Formula & Space group & Case & Functional & Remark & Result & observed \\
\hline
ScHfAg & Pnma & (110) surface, 8.5 Å film & DFT-r2SCAN & - & DOS within ~0.2 eV of EF 0.861 states/eV per atom & - \\
Cd4Hg2S3Se3 & Pmm2, orthorhombic & neutral Hg interstitial, 24-atom cell, chemical potentials of the pure elements & DFT-PBEsol & - & formation energy E_f 1.66 eV & - \\
Ni6AgS8 & R-3, rhombohedral & Se at the S position (next to 1 Ag and 3 Ni), 1/16 substitution & r2SCAN+SOC & doubtful: it includes the strain energy of another functional's geometry & substitution energy 0.31 eV & - \\
palladium sulfide (101) & P42/mmc, tetragonal & 6.0 Å thick film & DFT-PBEsol & - & computed VBM–CBM gap 0.00 eV & PdS (P42/m): band gap 1.6 eV (approximate, n-type) \\